When the point defect O$_{\mathrm{i}}$ in beta-Si$_3$N$_4$ (charge 0, atom: O with 1 N at 1.52 Å and 1 Si at 1.80 Å, part of the defect) is calculated with r²SCAN ΔSCF (remark: such values missed their lab check), the O 1s core-level shift with respect to O_N in the +1 charge state is -2.50 eV, the initial-state contribution to the O 1s core-level shift relative to substitutional O on the N site in charge state +1 is -2.22 eV and the core-hole screening contribution to the O 1s binding-energy shift with respect to substitutional O_N with charge +1 is -0.28 eV. We ran transition-state theory on optB88-vdW//r²SCAN+rVV10 on the reaction ZrCp(NMe2)3 → C11H22N3Zr* + H* (by C-H scission; ZrCp(NMe2)3 = (cyclopentadienyl)tris(dimethylamido)zirconium) on W(110) (clean surface) (1.13 nm² cell, gas at 10 Pa) (remark: r2SCAN+rVV10 missed its lab check on sticking probabilities; crowded by its periodic images; the adsorbed molecule has a nearly broken bond) and found that its Arrhenius activation energy of the surface reaction starting from the adsorbed state at 250 °C is 0.57 eV and its log10 of the first-order rate constant for reaction of the adsorbed species, in s⁻¹, at 250 °C is 5.4. When an O atom (neighbours Zn at 1.91 Å (which has 4 O), Zn at 1.98 Å (4 O), Zn at 1.99 Å (5 O), Zn at 2.05 Å (5 O); 3.42 Å from the defect) at an O vacancy (charge +1; the missing O was bonded to 1 In and 3 Zn; nearest metals Zn at 1.9 Å, Zn at 1.9 Å, Zn at 2.5 Å, In at 2.6 Å and In at 3.3 Å) in a-InZnO (In:Zn = 1:3) is calculated with HSE06 on r²SCAN geometries (remark: not checked against measurements; a learned potential made the glass; it may ionize in a larger cell; this form is never the stable one in HSE06), the ¹⁷O isotropic hfcc is -35.1 MHz, the oxygen-17 principal hyperfine parameter A of smallest magnitude is -29.1 MHz, the principal ¹⁷O hyperfine coupling constant of intermediate magnitude is -29.4 MHz and the principal value of A(¹⁷O) with the largest magnitude is -46.8 MHz. When the point defect N$_{\mathrm{O}}$ in monoclinic HfO$_2$ [P2$_1$/c] (on the O site with 4 Hf neighbours at a mean 2.20 Å, net spin 1 μB at charge 0 and 0 μB at charge -1, in a metastable form at charge 0) is calculated with hybrid DFT (HSE06) (remark: one charge is never the lowest (negative U); the host also self-traps holes; from an extrapolated curve; such barriers missed their lab check, and real ones can be far lower), the ΔE$_b$ for hole capture, q = -1 (classical, from potential energy curves along the configuration coordinate) is 0.04 eV. We ran DD-PBE0 on molecular H$_2$ trapped interstitially in an amorphous In/Ga/Zn oxide, In:Ga:Zn = 1:1:2 (Fermi level at the conduction band minimum, against H2 gas) (remark: a learned potential made the glass; not checked against measurements) and found that its site-to-site standard deviation of the formation energy E$_f$ of undissociated H$_2$ beside voids (charge 0) is 0.15 eV. We ran binary-encounter-Bethe (BEB) theory on Hartree-Fock orbitals with an ωB97M-V threshold on gaseous SeEtF (name: ethylfluoroselenium) (remark: not checked against measurements) and found that its Maxwellian electron-impact ionization rate coefficient at T$_e$ = 2 eV is 3.3e-16 m³/s, its Maxwellian electron-impact ionization rate coefficient at T$_e$ = 3 eV is 2.3e-15 m³/s, its Maxwellian electron-impact ionization rate coefficient at T$_e$ = 5 eV is 1.3e-14 m³/s and its Maxwellian electron-impact ionization rate coefficient at T$_e$ = 10 eV is 6.7e-14 m³/s. We ran PBEsol on r²SCAN+rVV10 geometries on polar orthorhombic Pca2₁ Hf$_{0.5}$Zr$_{0.5}$O$_2$ with an O vacancy at the 180° domain wall on (010) (with the tetragonal pattern reversed and the polar layers in register, which is locally Pbca, cations ordered in planes that alternate along c, charge +1, defect at (0.25, 0.75, 0.25) of the non-polar parent's cell, 3-fold O site, one defect per 53 Å² of wall, wall moving with oxygen crossing the cation plane) (remark: not checked against measurements) and found that its pristine-wall migration barrier for the same area of wall is 0.729 eV. We ran ωB97X-D3(BJ) on gaseous AsCl2(NCO)⁺ (doublet, cation of: dichloro(isocyanato)arsine) and found that its zero point energy (ZPE) is 0.455 eV, its minimum harmonic frequency ω$_{min}$ is 38 1/cm and its ω$_{max}$ (harmonic) is 2360 1/cm.